r²SCAN+rVV10 gives B-substituted wurtzite AlN (8.33% cation-site substitution) ((0001) film, in-plane biaxial strain -1%, a single quasi-random Al44B4N48 configuration) a density of 3.355 g/cm³, an effective polar phonon frequency (perpendicular to c) of 694 cm-1 and an effective polar phonon frequency (along c) of 629 cm-1.
r2SCAN meta-GGA predicts that an O atom (bonded to 2 In and 1 Ga; 2.56 Å from the defect) at an O vacancy holding two H (charge 0; as two H on metals; the missing O was bonded to 2 In and 2 Ga; nearest metals Ga at 1.8 Å, In at 2.1 Å, Ga at 2.4 Å, In at 2.5 Å and In at 3.6 Å) in amorphous InGaZnO4 generated with a cooling rate of 270 K/ps (remark: not checked against measurements; a learned potential made the glass; with the core hole its sign may differ) has an initial-state O 1s binding-energy shift (relative to its element's mean in the defect-free film) of -0.53 eV and an initial-state O 1s binding-energy shift (relative to the same atom without the defect) of -0.17 eV.
HSE06-D3(BJ)//r²SCAN+rVV10 gives the etch step (*Si)3SiH + Br2(g) → (*Si)2SiHBr + *SiBr (Br2 breaking the Si-Si back bond) on Si(111), with one H on each top Si atom (1.15 nm² cell) (remark: r2SCAN+rVV10 missed its lab check on barriers; a ligand bridges two atoms, which the equation doesn't show; a lower path may exist; other bonds change too) a reverse barrier of 0.49 eV.
r²SCAN+rVV10 gives the 180° domain wall on the (21-30) plane in wurtzite SiC (IDB* inversion domain boundary, kinks every 2½ unit cells, wall step by motion of these kinks, biaxial strain of -2% normal to the c axis) (remark: not checked against measurements) a wall energy of 595 mJ/m², a barrier for the whole wall to move one step of 424.8 mJ/m², a field that removes the barrier for the whole wall to move at 0 K of 38 MV/cm and a change in polarization across the wall of 400.5 μC/cm².
HISS predicts that an O vacancy near the interface of amorphous HfO2 on amorphous Al2O3 (1.0 Å into the amorphous Al2O3 from interface 2, at a site bonded to 2 Al + 1 Hf) (remark: one site in one model; shallow levels aren't counted; a lower structure may be missing) has a stable charge with the Fermi level at the VBM of amorphous HfO2 of 2 e and a stable charge with the Fermi level at the CBM of amorphous HfO2 of 0.00 e.
transition-state theory with Eckart tunneling on r²SCAN-D4//ωB97X-D3(BJ) predicts that the gas-phase reaction HN(CH3)2 + SiCl(OSiH3)3 → HCl + Si(OSiH3)3(N(CH3)2) (second reactant: a molecular model of a chloride; surface modeled: silica) (remark: not checked against measurements; overstated, as the saddle lies below the reactants) has a log10 of the rate constant in cm³ molecule⁻¹ s⁻¹ (100 °C, high-pressure limit) of -18.6, a log10 of the rate constant in cm³ molecule⁻¹ s⁻¹ (200 °C, high-pressure limit) of -18.2, a log10 of the rate constant in cm³ molecule⁻¹ s⁻¹ (300 °C, high-pressure limit) of -17.9 and a log10 of the rate constant in cm³ molecule⁻¹ s⁻¹ (400 °C, high-pressure limit) of -17.6.
harmonic transition-state theory on RPBE//rev-vdW-DF2 gives dissociation of adsorbed HCHO into CH2* and O* on Al-terminated RuAl(100) a log10 of the forward rate constant in s⁻¹ (200 °C) of 3.4, a log10 of the forward rate constant in s⁻¹ (300 °C) of 5.1, a log10 of the forward rate constant in s⁻¹ (400 °C) of 6.3, a log10 of the backward rate constant in s⁻¹ (300 °C, per site at unit coverages) of 0.8 and a log10 of the reaction probability per collision from the gas (300 °C) of -0.2.
r²SCAN+rVV10 predicts that the reaction [C4H7O2]* + HfCp(NMe2)3 → NMe2* + [C4H7O2]Hf(C5H5)(NMe2)2* (HfCp(NMe2)3 = (cyclopentadienyl)tris(dimethylamido)hafnium) at a full inhibitor layer of butanoic acid (bound by nPrCOOH → C4H7O2* + ½ H2; 6.3 per nm²) on bare Ru(0001) slab (surface cell area 1.57 nm²) (remark: not checked against measurements; a surface atom is drawn up, over an unknown barrier; from a constrained structure, not a true saddle) has a transition-state energy (relative to the separated reactants) of 11.52 eV and an activation barrier (from the adsorbed state) of 12.15 eV.
HSE06 on r²SCAN geometries predicts that an O atom (bonded to 3 In and 1 Zn at 2.00 to 2.24 Å) in amorphous In-Ga-Zn oxide (In:Ga:Zn = 3:1:2) (defect-free, quenched sample 5) (remark: such values missed their lab check; a learned potential made the glass) has a quadrupole coupling C_Q of ¹⁷O of 1.66 MHz.
r²SCAN-D4//ωB97X-D3(BJ) predicts that the gas-phase reaction e + GaCl3(CO) → CO⁺ + GaCl3 + 2e (remark: not checked against measurements) has a thermochemical threshold energy at 0 K of 14.19 eV.
r²SCAN+rVV10 gives one CO molecule in organosilicate glass (SiCOH) with one methyl group to three Si (modelled as Si30C10O55H30) (remark: not checked against measurements; the glass is a bond-switching model; in some cells the gas only turns or shifts at the saddle, or the top is approximate, as no saddle converged, or a lower path may be missing) a barrier to permeation (highest point of the easiest path through the glass, relative to the free gas, median over 5 cells) of 0.37 eV and a barrier to permeation with zero-point energy (highest point of the easiest path through the glass, relative to the free gas, median over 5 cells) of 0.41 eV.
PBEsol on HSE06 geometries predicts that the (Cu_Zn–v_Zn) defect complex in zinc monoxide (ZnO) (charge 0, spin 3/2, about C1 symmetry, nucleus: Cu with 4 O at 1.82 to 1.94 Å, part of the defect and with the most spin) (remark: transition-metal guests' couplings missed their lab check; another electronic state than HSE06's; sensitive to the k-mesh; much of the isotropic part may be the PAW potential's error; rough, as it's sensitive to the k-mesh; the orbital term is left out, and may be large) has an isotropic ⁶³Cu hyperfine coupling a of -93.2 MHz.